Simulation summary

amorphous In-Ga-Zn oxide (In:Ga:Zn = 4:2:3), Ga atom (bonded to 4 O at 1.81 to 1.92 Å), defect-free, quenched sample 5 by LAK on r2SCAN geometries (remark: such values missed their lab check; a learned potential made the glass) -> ⁷¹Ga quadrupolar coupling constant C_Q -19.6 MHz
α-quartz SiO2 (P3221), Y on Si's site, in its lowest form at each charge by DFT-r2SCAN (remark: not checked against measurements) -> charge-state -1 relaxation volume, Fermi level pinned to the valence band edge 30.5 Å³, relaxation volume for q = -1, E_F at the CBM 15.6 Å³, rate of change of the formation energy with equibiaxial tensile strain in (001), charge -1, Fermi level at the top of the valence band -135 meV/%, dE_f/dε for uniaxial stress ∥ [100] (ε > 0 in tension, q = -1, E_F = E_VBM, min. over orientations) -98 meV/%, formation energy change per unit tensile strain under [100] uniaxial stress, highest value over orientations, q = -1, E_F at the valence band maximum 26 meV/%
TiN(001)/a-ZrO₂/TiN(001) MIM structure with 5.2 added oxygen atoms per nm², mean line of the regular Zr atoms 3 to 5.5 Å from the metal in the amorphous ZrO2 in a stack by LAK ΔSCF on r2SCAN geometries (remark: one small model of the interface; the oxide's binding energies are probably too high) -> Zr 3d core-level shift relative to the free ZrF₄ molecule (solid BE from E_F, molecular BE from E_vac) -8.98 eV
HfZrO4 (Cmmm), C on Zr's site by DD-RSH-CAM -> (+/0) donor level above the valence band 1.79 eV, (+/0) donor level below the conduction band 4.66 eV, (0/2-) transition level above the valence band 5.41 eV, (0/2-) transition level below the conduction band 1.04 eV
substitution of F⁻ for H₂O in [GaF₂(H₂O)₄]⁺ to form [GaF₃(H₂O)₃] in aqueous solution by DLPNO-CCSD(T)/CBS//B3LYP-D4 plus ωB97M-V/SMD solvation with no outer waters (remark: the same calculation in ωB97M-V/SMD missed its lab check; the method's mean absolute error on like measurements is 9.5 log units) -> binding constant expressed as log10 K at 25 °C 19.0
uncharged aqueous species [CdCl(OH)(H₂O)₄], S = 0 state in an octahedral environment by ωB97M-V/SMD//B3LYP-D4 with 12 explicit outer waters -> total IAO charge of the explicit outer hydration shell 0.05 e
Co at the Σ13 symmetric tilt grain boundary of fcc Cu with boundary plane (320) and tilt axis [001], substitutional at a Cu site 2.7 Å from the GB plane, one solute per 0.69 nm² by DFT-r2SCAN (remark: this method missed its lab check) -> segregation energy ΔE_seg from a bulk Cu substitutional site (negative if bound) 0.00 eV
NH(ads) on CoSi₂(111) (Si-term., 5.4 SiCl/nm² preadsorbed), surface cell area 1.12 nm² by optB88-vdW//rev-vdW-DF2 (remark: the same calculation in rev-vdW-DF2 missed its lab check on clean surfaces) -> E_form using NH₃ gas and H₂ gas as references 0.32 eV, shift in adsorption energy vs. the clean surface (positive if weaker) 0.11 eV
B2_ad → 2 B_ad on Mo(110) by RPBE//rev-vdW-DF2 (remark: not checked against measurements) -> ΔE_rxn (species adsorbed separately) 0.27 eV
conversion of adsorbed AlH₃Br and adsorbed TiBr₃ into adsorbed TiHBr₃ and adsorbed AlH₂Br on Al-terminated Al₃Ti(110) by optB88-vdW//rev-vdW-DF2 (remark: this method puts whole depositions too far uphill; the program warned about an electronic state) -> ΔE_rxn (species adsorbed separately) -0.48 eV
dissociation of adsorbed O₃ to adsorbed O₂ and O on Rh(111) with 1.9 preadsorbed acetylacetonate ligands per nm², 1.57 nm² cell, acac: acetylacetonate by harmonic transition-state theory on r2SCAN+rVV10//rev-vdW-DF2 (remark: the same calculation in rev-vdW-DF2 missed its lab check on clean surfaces' barriers; the layer rearranges into a higher form than its reference, and a lower one may exist; no saddle, as the path falls straight to the products; the slab's lower magnetic state isn't used; may be too fast, as any rise to the separated fragments isn't counted; a reactant or product has no intact minimum) -> log10 k_b (s⁻¹ per site, unit coverages) at 300 °C -9.0
rutile TiO₂ with 2 Ga_Ti and 1 V_O per 8-f.u. cell, (110) film with in-plane lattice fixed to RuO₂, most favorable arrangement found, P1 symmetry, a ≤ b in the ideal rutile frame by DFT (LDA) (remark: not checked against measurements; for one orientation of the dopants; undoped rutile TiO2 comes out much too soft; includes local shifts around the defects) -> average a-axis polar displacement of titanium atoms 0.101 Å, average Ti polar off-centering along b 0.064 Å, average Ti polar off-centering along c 0.080 Å
amorphous InGaZnO4 of low density (4.75 g/cm³), O atom (bonded to 1 In and 2 Ga; 3.06 Å from the defect) at interstitial H (charge -1; as H on metal; nearest metals Ga at 1.6 Å, In at 2.3 Å, Zn at 2.7 Å, Ga at 3.0 Å and Ga at 3.0 Å) by HSE06 on r2SCAN geometries (remark: such values missed their lab check; a learned potential made the glass; usually not the lowest form at this charge; includes a lasting rearrangement of the glass) -> ¹⁷O quadrupolar coupling constant C_Q 6.06 MHz
product complex of the gas-phase protolysis WH2Cp2 + HI → WH2CpI + CpH, total electron spin 0 by r2SCAN-D4//ωB97X-D3(BJ) (remark: not checked against measurements) -> enthalpy relative to the separated reactants at 298 K -29.3 kJ/mol
amorphous Si₃N₄ film surface with NH₂ and NH site densities of 4.3 and 4.3 nm⁻², respectively, inhibitor layer of pivalic acid (bound by tBuCOOH + NH2* → C5H9O2* + NH3), 1.16 nm² supercell by r2SCAN+rVV10 (remark: this method missed its lab check on layers' densities and losses; one patch of a glass that a learned potential made; the slab has a lower form) -> mean reaction energy of the molecules added between 0 and 0.9 per nm² -0.86 eV, mean reaction energy of the molecules added between 0.9 and 1.7 per nm² -0.75 eV, mean reaction energy of the molecules added between 1.7 and 2.6 per nm² -0.62 eV, mean reaction energy of the molecules added between 2.6 and 3.4 per nm² -0.31 eV, mean reaction energy of the molecules added between 3.4 and 4.3 per nm² 2.37 eV
Nb₅Pt₃O (P6₃/mcm), crystal structure from r2SCAN by r2SCAN + Boltzmann transport with a constant mean free path (remark: not checked against measurements) -> three-axis average of the transverse orbital MR at a field-mean free path product of 100 T nm 5.2 %, three-axis average of the transverse orbital MR at a field-mean free path product of 1000 T nm 100 %, longitudinal orbital MR ratio [ρ(B) − ρ(0)]/ρ(0) at Bℓ = 100 T nm, three-axis mean 2.4 %, longitudinal orbital MR ratio [ρ(B) − ρ(0)]/ρ(0) at Bℓ = 1000 T nm, three-axis mean 33 %
the gas-phase abstraction Al(CH3)2Cl + CH3 → Al(CH3)2 + CH3Cl by ωB97M-V//ωB97X-D3(BJ) -> Eckart transmission coefficient for the highest-energy transition state at 100 °C 1, Eckart transmission coefficient for the highest-energy transition state at 200 °C 1, Eckart transmission coefficient for the highest-energy transition state at 300 °C 1, Eckart transmission coefficient for the highest-energy transition state at 400 °C 1
substrate-free HfO₂ film with a thickness of 6 cation layers, cut parallel to the (010) plane of the polar Pca21 crystal, polar c axis, coverage of 2 H₂O per 26 Å² on each face by LDA on r2SCAN+rVV10 geometries (remark: not checked against measurements) -> E_form from bulk monoclinic P21/c and free molecular H₂O at 0 K -87.2 meV per cation, E_rel of the parent crystal (reference: bulk monoclinic P21/c) 48.6 meV per cation
reaction Si2* → 2 Si* on Si-terminated IrSi(011) (axes b < a < c) by RPBE//rev-vdW-DF2 -> activation energy (E_a) relative to the adsorbed reactant state 0.17 eV
Zr at the coincidence interface of Cu(111) with Ta-terminated WC-type TaN(0001), one solute atom per 0.66 nm², matched at 4:3 surface cells, rotated by 30°, TaN strained by -0.6% and -0.6% by DFT-r2SCAN (remark: not checked against measurements; an idealized interface, with no sites tried inside the TaN; the host has moments that may be an artifact; the conductor would break within itself first) -> free-surface segregation energy, solute on the TaN fracture surface, referenced to a substitutional site in bulk copper (negative if bound) -0.68 eV
XeF₂ on clean Si₀.₅Ge₀.₅(100)-p(2×2) with buckled dimers, coverage 0.82 per nm², reacted: split into Xe (unbound) and 2 × F (on Si), 2 Xe-F bonds opened by r2SCAN+rVV10 (remark: one random arrangement of the alloy) -> total Bader charge on the initial adsorbate atoms -1.76 e, vacuum-level change caused by the adsorbate 0.22 eV
Cl interstitial in amorphous In-Zn-O (In:Zn = 1:1), at a site where it relaxes in charge state -1 to a chloride ion with one Cl–In bond of 2.41 Å and two Cl–Zn bonds of 2.61 and 2.80 Å, Fermi level at the CBM, relative to ½Cl₂ by DD-PBE0 (remark: a learned potential made the glass; not checked against measurements; one site in one model) -> defect formation energy E^f[X^q] for q = -1 -1.17 eV
rocksalt MgO, Pb at the Mg position (Pb(Mg)), most stable configuration of each charge state by DFT-HSE06 (remark: the supercell may bias an open shell's anisotropy; not checked against measurements) -> elastic dipole P at charge +1, Fermi level at the valence band maximum, with P_ij = P δ_ij (positive for expansion of the host) 16.2 eV
gaseous Cu(NMe2)2, name: bis(dimethylamido)copper by B2GP-PLYP-D3(BJ)//ωB97X-D3(BJ) (remark: not checked against measurements; the double hybrid and the other functionals disagree) -> vertical ionisation energy (VIE) 5.84 eV, vertical electron affinity 2.03 eV, AEA 2.31 eV